## otherwise uncovered (101̄0) surface of GaN, reaction H* + H* → H2(g) (recombinative desorption) at two bonded surface atoms (Sc-H and N-H), 1.32 nm² cell
transition-state theory on rev-vdW-DF2//r²SCAN+rVV10 results
remark: r2SCAN+rVV10 missed its lab check on barriers
common logarithm of the reaction rate constant over the barrier (s⁻¹) at T = 700 °C: 9.2
common logarithm of the reaction rate constant over the barrier (s⁻¹) at T = 900 °C: 9.8
common logarithm of the reaction rate constant over the barrier (s⁻¹) at T = 1100 °C: 10.3